r²SCAN gives the (01-12) surface plane of Sc17HfB36 (space group R-3m, No. 166) a specific surface energy of 2.47 J/m2.

r²SCAN gives the (110) surface plane of Mg3MnNi2 (space group Fd-3m, No. 227) a specific surface energy of 1.41 J/m2.

r²SCAN gives the (10-1) surface plane of YMn8Fe4 (space group Cm, No. 8) a specific surface energy of 1.98 J/m2.

r²SCAN predicts that the (311) surface plane of BaPt2 (space group Fd-3m, No. 227) has a specific surface energy of 0.94 J/m2.